Task: estimate the DFT-r2SCAN result for Zr2WRe3 (space group No. 166).
Answer: calculated density 14.50 g/cm³, formation energy with respect to competing phases 16 meV atom⁻¹, cohesive energy E_c 7.33 eV/atom and electronic DOS g(E_F) 0.84 per eV per atom

Task: estimate the r2SCAN+rVV10 result for InAsO4 (space group No. 13).
Answer: calculated density 6.59 g/cm³, formation energy with respect to competing phases 64 meV atom⁻¹ and cohesive energy E_c 4.46 eV/atom

Task: estimate the r2SCANh result for SrAg7FeV7F48 (space group C2/m).
Answer: calculated density 4.21 g/cm³ and formation energy with respect to competing phases 31 meV atom⁻¹

Q: What does DFT-r2SCAN give for Li2CoN (space group C2/m)?
A: The calculated density is 3.13 g/cm³, the formation energy with respect to competing phases is 42 meV atom⁻¹ and the cohesive energy E_c is 3.50 eV/atom.

Q: What does r2SCAN+rVV10 give for Au2SiS3 (space group No. 9)?
A: The calculated density is 6.86 g/cm³ and the cohesive energy E_c is 3.90 eV/atom.

Q: What does r2SCAN+rVV10 give for CaHg3Cd3O6(OH)Cl (space group No. 12)?
A: The calculated density is 7.54 g/cm³, the formation energy with respect to competing phases is 49 meV atom⁻¹ and the cohesive energy E_c is 3.22 eV/atom.

Q: What does DFT-r2SCAN give for CuIrO4 (space group No. 65)?
A: The calculated density is 8.65 g/cm³, the formation energy with respect to competing phases is 20 meV atom⁻¹, the cohesive energy E_c is 4.47 eV/atom and the electronic DOS g(E_F) is 0.30 per eV per atom.

Q: What does r2SCAN+rVV10 give for Sr2Sb (space group No. 139)?
A: The calculated density is 4.43 g/cm³, the formation energy with respect to competing phases is 30 meV atom⁻¹, the cohesive energy E_c is 3.29 eV/atom and the electronic DOS g(E_F) is 0.27 per eV per atom.

Task: estimate the DFT-r2SCAN result for TiSi2O6 (space group No. 61).
Answer: calculated density 3.19 g/cm³, formation energy with respect to competing phases 28 meV atom⁻¹ and cohesive energy E_c 6.52 eV/atom

Task: estimate the DFT-r2SCAN result for Y3IrTe2 (space group P-3m1).
Answer: calculated density 7.06 g/cm³, formation energy with respect to competing phases 52 meV atom⁻¹, cohesive energy E_c 5.35 eV/atom and electronic DOS g(E_F) 0.30 per eV per atom

In the lab, Rb2CrO4 (Pnma) shows a density of 3.518 g/cm³ (298 K).
Q: What does r2SCAN+U give for Rb2CrO4 (space group No. 70)?
A: The calculated density is 3.37 g/cm³.

Task: estimate the DFT-r2SCAN result for Sc3Ni13B2 (space group No. 191).
Answer: calculated density 7.19 g/cm³, formation energy with respect to competing phases 27 meV atom⁻¹, cohesive energy E_c 5.10 eV/atom and electronic DOS g(E_F) 0.50 per eV per atom

Q: What does DFT-HSE06 give for Mn11CrSe12 (space group No. 12)?
A: The calculated density is 5.50 g/cm³ and the formation energy with respect to competing phases is 24 meV atom⁻¹.

Task: estimate the DFT-r2SCAN result for ThPtSi (space group No. 109).
Answer: calculated density 11.80 g/cm³, formation energy with respect to competing phases -59 meV atom⁻¹, cohesive energy E_c 6.69 eV/atom and electronic DOS g(E_F) 0.71 per eV per atom

Q: What does HSEsol give for Mg26AlSbSe26 (space group No. 216)?
A: The calculated density is 3.34 g/cm³ and the formation energy with respect to competing phases is 63 meV atom⁻¹.

Q: What does DFT-r2SCAN give for ScB2C (space group No. 135)?
A: The calculated density is 3.50 g/cm³, the formation energy with respect to competing phases is 27 meV atom⁻¹, the cohesive energy E_c is 6.64 eV/atom and the electronic DOS g(E_F) is 0.12 per eV per atom.